{"compound": "monoclinic Hf2SiC3", "space_group": "Cm, No. 8", "method": "DFT (r2SCAN)", "DOS within ~0.2 eV of EF [states/eV per atom]": 0.304}